Computed values

* rhombohedral NiCaSrSi [No. 160]: r2SCAN+rVV10 interband ε2 (3 eV) 3.8, interband ε2 (5 eV) 4.5
* tetragonal InZn<sub>2</sub>Ti [No. 123]: DFT-r2SCAN interband ε2 (0.5 eV) 22, interband ε2 (0.75 eV) 21, interband ε2 (1 eV) 21, interband ε2 (1.25 eV) 16, interband ε2 (1.5 eV) 18, interband ε2 (2 eV) 21
* Fe5Al3 [Im-3m]: DFT-r2SCAN interband ε2 (0.5 eV) 92, interband ε2 (0.75 eV) 44, interband ε2 (1 eV) 22, interband ε2 (1.25 eV) 17, interband ε2 (1.5 eV) 13, interband ε2 (2 eV) 12
* MgNi4Zn [F-43m]: DFT-r2SCAN interband ε2 (0.5 eV) 96, interband ε2 (0.75 eV) 34, interband ε2 (1 eV) 34, interband ε2 (1.25 eV) 24, interband ε2 (1.5 eV) 21, interband ε2 (2 eV) 18
* tetragonal Pt<sub>2</sub>La<sub>5</sub>As [No. 140]: DFT-r2SCAN interband ε2 (3 eV) 9.8, interband ε2 (5 eV) 8.9
* tetragonal Pt<sub>2</sub>LaO<sub>4</sub> [No. 88]: DFT-r2SCAN interband ε2 (0.5 eV) 24, interband ε2 (0.75 eV) 7.7, interband ε2 (1 eV) 3.4, interband ε2 (1.25 eV) 2.0, interband ε2 (1.5 eV) 1.8, interband ε2 (2 eV) 0.90
* tetragonal AlMo<sub>4</sub>Nb<sub>5</sub> [No. 123]: DFT-r2SCAN interband ε2 (3 eV) 21, interband ε2 (5 eV) 18
* tetragonal In<sub>7</sub>AuBa<sub>2</sub> [No. 115]: DFT-r2SCAN interband ε2 (3 eV) 13, interband ε2 (5 eV) 4.5
* rhombohedral Cu<sub>5</sub>Ca [No. 155]: DFT-r2SCAN interband ε2 (0.5 eV) 90, interband ε2 (0.75 eV) 53, interband ε2 (1 eV) 53, interband ε2 (1.25 eV) 26, interband ε2 (1.5 eV) 16, interband ε2 (2 eV) 9.5
* tetragonal Sn<sub>4</sub>InPt<sub>3</sub>Ba<sub>2</sub> [No. 115]: DFT-r2SCAN interband ε2 (3 eV) 8.4, interband ε2 (5 eV) 7.0
* orthorhombic Pt<sub>4</sub>Y<sub>3</sub>Si<sub>4</sub> [No. 71]: DFT-r2SCAN interband ε2 (0.5 eV) 19, interband ε2 (0.75 eV) 16, interband ε2 (1 eV) 13, interband ε2 (1.25 eV) 10, interband ε2 (1.5 eV) 12, interband ε2 (2 eV) 20
* tetragonal Au<sub>4</sub>Ag<sub>3</sub> [No. 139]: DFT-r2SCAN interband ε2 (0.5 eV) 70, interband ε2 (0.75 eV) 41, interband ε2 (1 eV) 16, interband ε2 (1.25 eV) 7.7, interband ε2 (1.5 eV) 4.6, interband ε2 (2 eV) 2.7